First-principles data

BiMgIO6 (space group P312) / r2SCAN / avg. Bader vol. (Bi) 17.9 Å3 / avg. Bader vol. (Mg) 4.5 Å3 / avg. Bader vol. (I) 8.4 Å3 / avg. Bader vol. (O) 14.3 Å3